Calculated properties

Q: What does AM05 give for orthorhombic Y4IrSe3 in Cmmm (in the Y4IrS3 lattice)?
A: The mean density of states in a window of roughly ±0.2 eV centred on EF is 0.606 states/eV per atom.